Calculated properties

Formula  Symmetry  System  Method  Remark  Result
CoNiTe4  P2/m  -  PBEsol+SOC  -  electronic density of states near the Fermi level (within about 0.4 eV) 0.501 states/eV per atom
Pd5Hg  C2/m  -  DFT-PBEsol  -  electronic density of states near the Fermi level (within about 0.4 eV) 1.252 states/eV per atom; maximum zone-centre phonon frequency ω_max of the modelled cell 213.4 1/cm
NbMoPt6  P-6m2  -  DFT-PBEsol  -  electronic density of states near the Fermi level (within about 0.4 eV) 0.678 states/eV per atom; arithmetic mean of the Voigt and Reuss shear moduli 111.8 GPa; Young's modulus E in the Hill approximation 297.1 GPa; maximum zone-centre phonon frequency ω_max of the modelled cell 201.3 1/cm; MoPt3–NbPt3 mixing energy (P63/mmc endmembers as reference) -2.424 meV atom⁻¹; VRH Poisson's ratio 0.329
LaYGaGe  C2  -  DFT-PBEsol  -  electronic density of states near the Fermi level (within about 0.4 eV) 0.733 states/eV per atom
TiMo3Si2C6  P3m1  -1.5% uniaxial strain along [0001]  r²SCAN-L  -  electronic density of states near the Fermi level (within about 0.4 eV) 0.450 states/eV per atom; energy difference ΔE with respect to the unstrained lattice 2.649 meV atom⁻¹; uniaxial stress σ (positive in tension) -4.630 GPa
Pt9Al2Ga  P-3m1  -  AM05  -  electronic density of states near the Fermi level (within about 0.4 eV) 0.581 states/eV per atom
Pt2Si  I4/mmm  -  DFT (LDA)  -  electronic density of states near the Fermi level (within about 0.4 eV) 0.272 states/eV per atom
Ba4ZnAu  P4/mmm  -  DFT (r2SCAN)  -  electronic density of states near the Fermi level (within about 0.4 eV) 1.246 states/eV per atom; maximum zone-centre phonon frequency ω_max of the modelled cell 100.9 1/cm
Mn9CoPt2  P-3m1  -  AM05  not the ground state  electronic density of states near the Fermi level (within about 0.4 eV) 1.267 states/eV per atom; spin polarization ratio near the Fermi energy 7.17 %; maximum spin magnetic moment on a single atom 1.033 Bohr magnetons
W2Ni6MgZn3  I4mm  -  MS-B86bl  -  electronic density of states near the Fermi level (within about 0.4 eV) 0.521 states/eV per atom; WNi3Zn2–WNi3Mg2 mixing energy (P4/mmm endmembers as reference) -11.39 meV atom⁻¹
In3N2P  P3m1  +1% uniaxial strain along [11-20]  DFT (r2SCAN)  -  electronic density of states near the Fermi level (within about 0.4 eV) 0.064 states/eV per atom; energy difference ΔE with respect to the unstrained lattice 0.626 meV atom⁻¹; uniaxial stress σ (positive in tension) 1.100 GPa
Sn2Ge3Se6  C2  -  DFT-PBEsol  -  electronic density of states near the Fermi level (within about 0.4 eV) 0.364 states/eV per atom; arithmetic mean of the Voigt and Reuss shear moduli 22.37 GPa; Young's modulus E in the Hill approximation 57.22 GPa; maximum zone-centre phonon frequency ω_max of the modelled cell 188.2 1/cm; Sn5Se6–Ge5Se6 mixing energy (C2/m endmembers as reference) 3.750 meV atom⁻¹; VRH Poisson's ratio 0.279
LaLuAg2Cu2Zn6  Imm2  +1.6% biaxial strain in the (010) plane, other dimensions held  HSEsol  -  electronic density of states near the Fermi level (within about 0.4 eV) 0.403 states/eV per atom; energy difference ΔE with respect to the unstrained lattice 5.482 meV atom⁻¹; mean biaxial stress (tension positive) 3.027 GPa
Ca10CuAg  I4/mmm  +2.4% biaxial strain in the (110) plane  r²SCAN+rVV10  -  electronic density of states near the Fermi level (within about 0.4 eV) 0.979 states/eV per atom; energy difference ΔE with respect to the unstrained lattice 6.246 meV atom⁻¹; mean biaxial stress (tension positive) 1.120 GPa
TiRu6P4  P-6m2  -  MS-B86bl  -  electronic density of states near the Fermi level (within about 0.4 eV) 0.384 states/eV per atom
Ti4TaV3Mn2  Amm2  -  HSE12s  -  electronic density of states near the Fermi level (within about 0.4 eV) 0.741 states/eV per atom
CaPt5Bi6  R32  -  DFT-PBEsol  -  electronic density of states near the Fermi level (within about 0.4 eV) 0.454 states/eV per atom; maximum zone-centre phonon frequency ω_max of the modelled cell 173.1 1/cm
CaHg2  C2/m  -  DFT (r2SCAN)  doubtful  electronic density of states near the Fermi level (within about 0.4 eV) 0.442 states/eV per atom
Y3ZnCd2In6  C2/m  -  DFT (r2SCAN)  -  electronic density of states near the Fermi level (within about 0.4 eV) 0.340 states/eV per atom; maximum zone-centre phonon frequency ω_max of the modelled cell 181.7 1/cm; YZnIn2–YCdIn2 mixing energy (P4/mmm endmembers as reference) 3.230 meV atom⁻¹
MgHg3O4  Cmmm  -  hybrid DFT (HSE06)  -  electronic density of states near the Fermi level (within about 0.4 eV) 0.073 states/eV per atom; maximum zone-centre phonon frequency ω_max of the modelled cell 439.7 1/cm
MgScB4  Pmma  2 + 2 superlattice  DFT-PBEsol  -  electronic density of states near the Fermi level (within about 0.4 eV) 0.189 states/eV per atom; arithmetic mean of the Voigt and Reuss shear moduli 168.2 GPa; Young's modulus E in the Hill approximation 382.9 GPa; VRH Poisson's ratio 0.138; longitudinal wave speed cL in a polycrystal 11.14 km s⁻¹; isotropic aggregate VS 7.217 km s⁻¹
AuIn2  Fm-3m  -  HSE12  -  electronic density of states near the Fermi level (within about 0.4 eV) 0.280 states/eV per atom
ZrSn3Te8  R-3m  -  r²SCAN+D3(BJ)  -  electronic density of states near the Fermi level (within about 0.4 eV) 0.529 states/eV per atom
LaZrGe  Fmmm  -  r²SCAN-L  -  electronic density of states near the Fermi level (within about 0.4 eV) 1.266 states/eV per atom
SrAuSb  Amm2  -  DFT (LDA)  -  electronic density of states near the Fermi level (within about 0.4 eV) 0.259 states/eV per atom
Y3As2Se  C2/m  -  HSE12s  -  electronic density of states near the Fermi level (within about 0.4 eV) 0.247 states/eV per atom
Fe2CoNiPd4P4  I-42m  -  LAK  -  electronic density of states near the Fermi level (within about 0.4 eV) 0.359 states/eV per atom
TaNbV10  C2/m  -  mBEEF  -  electronic density of states near the Fermi level (within about 0.4 eV) 1.586 states/eV per atom
InSn2Te3  C2/m  -  DFT (r2SCAN)  -  electronic density of states near the Fermi level (within about 0.4 eV) 0.342 states/eV per atom
titanium monotelluride  Pnma  -  DFT (LDA)  -  electronic density of states near the Fermi level (within about 0.4 eV) 0.754 states/eV per atom
Pd2B  Pnnm  -  r²SCAN+SOC  -  electronic density of states near the Fermi level (within about 0.4 eV) 0.254 states/eV per atom
Au2Ag8InSb  C2/m  -  N12  doubtful  electronic density of states near the Fermi level (within about 0.4 eV) 0.249 states/eV per atom; AuAg4In–AuAg4Sb mixing energy (Cmmm endmembers as reference) -2.323 meV atom⁻¹